{"formula": "clean InN(10-10)", "case": "neutral Ca atom on In's site, 1.61 nm² cell", "xc": "RPBE//r2SCAN+rVV10", "remark": "r2SCAN+rVV10 missed its lab check; may include the trapping of the dopant's carrier", "segregation energy from the sixth atomic layer to the top atomic layer, negative if favourable [eV]": -1.25, "segregation energy from the sixth atomic layer to the second atomic layer, negative if favourable [eV]": -0.04, "segregation energy, 6th atomic layer → 3rd atomic layer (negative = favourable) [eV]": -0.19, "segregation energy from layer 6 to layer 4, negative if favorable [eV]": -0.01}
{"formula": "GaP(110) surface without adsorbates", "case": "neutral S atom on P's site, 1.25 nm² surface cell", "xc": "RPBE//r2SCAN+rVV10", "remark": "r2SCAN+rVV10 missed its lab check; may include the trapping of the dopant's carrier", "segregation energy from the sixth atomic layer to the top atomic layer, negative if favourable [eV]": -0.91, "segregation energy from the sixth atomic layer to the second atomic layer, negative if favourable [eV]": -0.40, "segregation energy, 6th atomic layer → 3rd atomic layer (negative = favourable) [eV]": -0.31, "segregation energy from layer 6 to layer 4, negative if favorable [eV]": -0.25}
{"formula": "AlN(10-10) surface without adsorbates", "case": "neutral P atom on N's site, 1.23 nm² surface cell", "xc": "ωB97M-V//r2SCAN+rVV10", "remark": "r2SCAN+rVV10 missed its lab check", "segregation energy from the sixth atomic layer to the top atomic layer, negative if favourable [eV]": -3.13, "segregation energy from the sixth atomic layer to the second atomic layer, negative if favourable [eV]": -0.87, "segregation energy, 6th atomic layer → 3rd atomic layer (negative = favourable) [eV]": -0.44, "segregation energy from layer 6 to layer 4, negative if favorable [eV]": -0.06}